| compound | symmetry | method | remark | formation enthalpy [eV atom⁻¹] |
|---|---|---|---|---|
| ZrTiSeS5 | Pm | vdW-DF-cx | doubtful: it includes the strain energy of another functional's geometry | -1.24 |